Simulation summary

| compound | space group | system | functional | result |
|---|---|---|---|---|
| ordered AgTe$_{0.5}$S$_{0.5}$ | Cmc2$_{1}$ | - | r2SCAN+rVV10 | maximum phonon frequency 284 1/cm; first moment of the normalized phonon density of states 120 1/cm; Debye temperature from the first moment of the phonon density of states 230 K; width of the largest phonon bandgap 33 1/cm; zero-point vibrational energy (ZPVE) 22.3 meV/atom; specific heat at constant volume at 298 K 0.256 kJ/(kg K) |
| Mn$_{2}$VO$_{6}$ | P4$_{2}$/mnm | - | r2SCAN+U | percent expansion of the a axis for 1% volume expansion 0.40; Δc/c (%) per 1% ΔV/V 0.20 |
| BaCdPF | P4/nmm | electrons | HSE06 with spin–orbit coupling | largest ratio of power factor to scattering time at 300 K 3.3 ×10¹⁰ W/(m K² s); largest ratio of power factor to scattering time at 600 K 9.7 ×10¹⁰ W/(m K² s); largest ratio of power factor to scattering time at 900 K 23 ×10¹⁰ W/(m K² s) |
| NiSn(BO$_{3}$)$_{2}$ | R$\bar{3}$ | - | r2SCAN+U | maximum phonon frequency 1389 1/cm; zone-center wavenumber ν$_{LO}$ of the highest longitudinal mode 1389 1/cm; first moment of the normalized phonon density of states 547 1/cm; Debye temperature from the first moment of the phonon density of states 1049 K; width of the largest phonon bandgap 284 1/cm; zero-point vibrational energy (ZPVE) 101.7 meV/atom |